First-principles data

B2 iron monosilicide (+0.5% equibiaxial strain in (111)) was studied in PET-MAD-S 1.6 (machine-learned potential), where its ΔE vs. the undeformed cell equals 0.786 meV per atom and its average in-plane normal stress (+ tensile, − compressive) equals 2.478 GPa. KTlAu2I4 in I222 (-2.4% biaxial strain in the (010) plane) was studied in HSE06 hybrid DFT, where its theoretical Eg^dir equals 3.518 eV, its hole effective mass mh* harmonically averaged over directions equals 1.389 m0, its ΔE vs. the undeformed cell equals 1.428 meV per atom and its average in-plane normal stress (+ tensile, − compressive) equals -0.295 GPa. Within r2SCAN meta-GGA, Si3Ge2Sn in I-4m2, No. 119 is found to have a lattice parameter a of 4.015 Å, a cell length c of 17.18 Å, a density of 4.175 g/cm^3 and an average distance from each atom to its closest neighbor of 2.437 Å. NbW2Mo4 in C2/m, No. 12 was studied in r2SCAN meta-GGA, where its cell volume per atom equals 16 Å^3/atom. Within SevenNet-l3i5 (machine-learned potential), ScGaAl2N4 in P1, No. 1 is found to have a cell volume per atom of 12 Å^3/atom. Within HSE06 hybrid DFT, CaH2 in Fm-3m (+1% biaxial strain in the (001) plane) is found to have a theoretical Eg^dir of 4.164 eV, a ΔE vs. the undeformed cell of 0.874 meV per atom and an average in-plane normal stress (+ tensile, − compressive) of 1.080 GPa. MgZr7 in Immm, No. 71 was studied in GGA-PBEsol, where its theoretical E_gap equals 0.0 eV. A freestanding sheet of SnSeTe (ε_biax = +3% in plane) was studied in r2SCAN+rVV10, where its E_vac − E_VBM equals 6.0 eV. SnSiS2Se2 in C2/m, No. 12 was studied in r2SCAN+D3(BJ), where its E_form equals -0.5 eV/atom. Within DSH, ScIn3AlN5 in Imm2, No. 44 (+2% equibiaxial strain in (001)) is found to have a theoretical Eg^dir of 1.827 eV. Na6AsPS8 in Pm, No. 6 (+1% uniaxial deformation along [001]) was studied in PBEsol+D3(BJ), where its theoretical Eg^dir equals 2.174 eV. Within PET-OMat-S (machine-learned potential), NbMoSiC3 in P3m1, No. 156 (P3m1 atomic arrangement with 36% mixed pairs) is found to have an E_form of 0.2 eV/atom. Within SCAN, CaPb2O5 in P-1, No. 2 (remark: doubtful: it includes the strain energy of another functional's geometry) is found to have an E_form of -1.6 eV/atom. Mg2Nb3O8 in C2/m, No. 12 was studied in GGA-PBEsol (remark: doubtful: a missing or small moment may come from starting with too little spin, or none), where its electronic DOS in a window of about ±0.4 eV centered on the Fermi energy equals 0.285 states/eV per atom. SnSi3Te8 in C2, No. 5 was studied in MACE-MPA-0 (machine-learned potential), where its K0 equals 13 GPa. Within r2SCAN meta-GGA, Mg2BeCd2HgS6 in Pm is found to have a d_avg (S site to first-shell neighbours) of 2.444 Å. phosphorus in Cmme, No. 67 was studied in rev-vdW-DF2, where its electronic DOS in a window of about ±0.4 eV centered on the Fermi energy equals 0.467 states/eV per atom. Within mTASK, carbon diselenide in Pnma, No. 62 (remark: doubtful) is found to have an average electron effective mass of 1.50 m0. Within SevenNet-l3i5 (machine-learned potential), BaSrHgP2 in Cmc21 (remark: without LO-TO splitting) is found to have a highest Γ-point phonon frequency of 254 cm-1. Within GGA-PBEsol, ReSTe in F-43m, No. 216 (-1.5% uniaxial deformation along [110]) is found to have a ΔE vs. the undeformed cell of 1.809 meV per atom and a σ_uniaxial (tensile > 0) of -1.808 GPa. IrNi5 in C2/m, No. 12 (-0.8% uniaxial deformation along [001]) was studied in GGA-PBEsol, where its net magnetization equals 0.5 μB/atom. Hf2SnS4Te2 in P3m1, No. 156 was studied in DFT-LDA, where its electronic DOS in a window of about ±0.2 eV centered on the Fermi energy equals 0.254 states/eV per atom. Ta2CoCu in I4/mmm, No. 139 was studied in r2SCAN meta-GGA, where its K0 equals 208 GPa. Zr3Ni4 in I4/mmm, No. 139 was studied in GGA-PBEsol, where its electronic DOS in a window of about ±0.2 eV centered on the Fermi energy equals 0.825 states/eV per atom.